Computed values

1. L12 LuGa3: RPBE (remark: not checked against measurements) Fermi surface area (both spin channels included) 32.3 Å⁻², mean Fermi velocity vF 9.80 ×10⁵ m/s, Fermi-level DOS per atom 0.454 states/(eV atom)
2. Ta3AlC2 MAX phase: r2SCAN with spin–orbit coupling (remark: not checked against measurements) Fermi surface area (both spin channels included) 2.61 Å⁻², mean Fermi velocity vF 3.95 ×10⁵ m/s, Fermi-level DOS per atom 0.0565 states/(eV atom)
3. CrB-type scandium monosilicide (Cmcm, #63): r2SCAN with spin–orbit coupling (remark: not checked against measurements) Fermi surface area (both spin channels included) 20.5 Å⁻², mean Fermi velocity vF 4.92 ×10⁵ m/s, Fermi-level DOS per atom 0.490 states/(eV atom)
4. ScRu3C (Pm-3m, #221): r2SCAN (remark: not checked against measurements) Fermi surface area (both spin channels included) 23.4 Å⁻², mean Fermi velocity vF 5.06 ×10⁵ m/s, Fermi-level DOS per atom 0.446 states/(eV atom)
5. B19 MoIr (Pmma): LAK (remark: not checked against measurements) Fermi surface area (both spin channels included) 44.1 Å⁻², mean Fermi velocity vF 6.81 ×10⁵ m/s, Fermi-level DOS per atom 0.640 states/(eV atom)
6. Heusler Pd2ZrAl (Fm-3m): r2SCAN (remark: not checked against measurements; the lattice has imaginary phonons at 295 K in one or more functionals) Fermi surface area (both spin channels included) 27.5 Å⁻², mean Fermi velocity vF 4.87 ×10⁵ m/s, Fermi-level DOS per atom 0.635 states/(eV atom)
7. CaNi2Si2 (I4/mmm, #139): RPBE (remark: not checked against measurements) Fermi surface area (both spin channels included) 31.4 Å⁻², mean Fermi velocity vF 5.43 ×10⁵ m/s, Fermi-level DOS per atom 0.595 states/(eV atom)
8. LiBi (P4/mmm): r2SCAN (remark: not checked against measurements) Fermi surface area (both spin channels included) 30.3 Å⁻², mean Fermi velocity vF 15.6 ×10⁵ m/s, Fermi-level DOS per atom 0.310 states/(eV atom)
9. B2 ruthenium aluminide: RPBE (remark: not checked against measurements) Fermi surface area (both spin channels included) 53.5 Å⁻², mean Fermi velocity vF 6.68 ×10⁵ m/s, Fermi-level DOS per atom 0.856 states/(eV atom)
10. Mg2Cu (Fddd), with a the shortest axis and c the longest: r2SCAN (remark: not checked against measurements) Fermi surface area (both spin channels included) 21.7 Å⁻², mean Fermi velocity vF 9.43 ×10⁵ m/s, Fermi-level DOS per atom 0.276 states/(eV atom)
11. MgPd5P (P4/mmm): r2SCAN (remark: not checked against measurements) Fermi surface area (both spin channels included) 16.7 Å⁻², mean Fermi velocity vF 6.60 ×10⁵ m/s, Fermi-level DOS per atom 0.255 states/(eV atom)
12. PdIn (Pm-3m, #221): TASK (remark: not checked against measurements) Fermi surface area (both spin channels included) 33.9 Å⁻², mean Fermi velocity vF 12.8 ×10⁵ m/s, Fermi-level DOS per atom 0.285 states/(eV atom)
13. B20 PtAl: r2SCAN with spin–orbit coupling (remark: not checked against measurements) Fermi surface area (both spin channels included) 7.80 Å⁻², mean Fermi velocity vF 5.45 ×10⁵ m/s, Fermi-level DOS per atom 0.157 states/(eV atom)
14. β-lithium aluminide: RPBE (remark: not checked against measurements) Fermi surface area (both spin channels included) 9.53 Å⁻², mean Fermi velocity vF 5.94 ×10⁵ m/s, Fermi-level DOS per atom 0.214 states/(eV atom)
15. LiNi2Si (Fm-3m, #225): r2SCAN (remark: not checked against measurements) Fermi surface area (both spin channels included) 48.5 Å⁻², mean Fermi velocity vF 6.27 ×10⁵ m/s, Fermi-level DOS per atom 0.541 states/(eV atom)
16. Pt5AgSi (P4/mmm, #123): LAK (remark: not checked against measurements) Fermi surface area (both spin channels included) 35.9 Å⁻², mean Fermi velocity vF 6.34 ×10⁵ m/s, Fermi-level DOS per atom 0.686 states/(eV atom)
17. Ti2Rh (I4/mmm): TASK (remark: not checked against measurements) Fermi surface area (both spin channels included) 20.5 Å⁻², mean Fermi velocity vF 5.21 ×10⁵ m/s, Fermi-level DOS per atom 0.375 states/(eV atom)
18. Cu2As (P4/nmm, #129): r2SCAN (remark: not checked against measurements) Fermi surface area (both spin channels included) 29.5 Å⁻², mean Fermi velocity vF 8.44 ×10⁵ m/s, Fermi-level DOS per atom 0.318 states/(eV atom)
19. Pd2B (Pnnm, #58): HSE06 (remark: not checked against measurements) Fermi surface area (both spin channels included) 24.9 Å⁻², mean Fermi velocity vF 9.93 ×10⁵ m/s, Fermi-level DOS per atom 0.209 states/(eV atom)
20. ZrP (Fm-3m): r2SCAN (remark: not checked against measurements) Fermi surface area (both spin channels included) 32.2 Å⁻², mean Fermi velocity vF 8.68 ×10⁵ m/s, Fermi-level DOS per atom 0.456 states/(eV atom)
21. Ni2B (I4/mcm): LAK (remark: not checked against measurements) Fermi surface area (both spin channels included) 39.4 Å⁻², mean Fermi velocity vF 4.04 ×10⁵ m/s, Fermi-level DOS per atom 0.574 states/(eV atom)
22. epsilon-dititanium nitride: TASK (remark: not checked against measurements) Fermi surface area (both spin channels included) 23.7 Å⁻², mean Fermi velocity vF 4.35 ×10⁵ m/s, Fermi-level DOS per atom 0.428 states/(eV atom)
23. CaCu5-type YCu5: r2SCAN (remark: not checked against measurements) Fermi surface area (both spin channels included) 31.9 Å⁻², mean Fermi velocity vF 7.19 ×10⁵ m/s, Fermi-level DOS per atom 0.428 states/(eV atom)